Calculated properties

the gas-phase protolysis ZrF4 + HCOOH → Zr(HCOO)F3 + HF
functional: r²SCAN-D4//ωB97X-D3(BJ)
remark: the same calculation in ωB97M-V missed its lab check on activation energies; the saddle lies below the separated products
H(TS) − H(separated reactants) at 298 K on the singlet (S = 0) surface: -17.5 kJ/mol

the gas-phase reaction SiMe4 + NH3 → SiMe3(NH2) + CH4
functional: PBE0-D3(BJ)
remark: not checked against measurements; the barrier from the reactants' complex may be much higher
enthalpy of activation at 298 K (one step, relative to separated reactants): 208.6 kJ/mol
entropic term ΔS‡ of the one-step barrier at 298 K and 1 bar, measured from separated reactants: -122 J/(mol K)

the gas-phase addition WOF4 + H2 → WH(OH)F4
functional: ωB97M-V//ωB97X-D3(BJ)
remark: not checked against measurements
H(TS) − H(separated reactants) at 298 K on the singlet (S = 0) surface: 194.4 kJ/mol

gas-phase reaction As(NMe2)3 + HF → AsF(NMe2)2 + HNMe2
functional: CCSD(T)//PBE0-D3(BJ)
remark: not checked against measurements; the reactants first form a complex; the barrier from the reactants' complex may be much higher
enthalpy of activation at 298 K (one step, relative to separated reactants): 10.0 kJ/mol

gas-phase reaction SiCl3N(C(CH3)(NCH3))(CH3) → CH3NC(CH3)NCH2 + SiHCl3
functional: ωB97M(2)//PBE0-D3(BJ)
remark: the same calculation in ωB97M-V missed its lab check on main-group barriers
Eyring activation enthalpy at 298 K (single step): 256.7 kJ/mol

the gas-phase reaction cyclo[CH(SiH3)CHCHCHCH] → CpH + SiH2
functional: r²SCAN-D4//PBE0-D3(BJ)
remark: the same calculation in ωB97M-V missed its lab check on main-group barriers; the saddle lies below the separated products
Eyring activation enthalpy at 298 K (single step): 261.7 kJ/mol

the gas-phase reaction WO2Br2 + NH3 → WO2Br(NH2) + HBr
functional: CCSD(T)//PBE0-D3(BJ)
remark: not checked against measurements; the barrier from the reactants' complex may be much higher
enthalpy of activation at 298 K (one step, relative to separated reactants): 69.8 kJ/mol

gas-phase reaction In(OiPr) → In(OH) + propene
functional: PBE0-D3(BJ)
remark: not checked against measurements
one-step enthalpy of the transition state relative to the reactants at 298 K: 251.0 kJ/mol
single-step entropy of the transition state relative to the reactants at 298 K and 1 bar: 0 J/(mol K)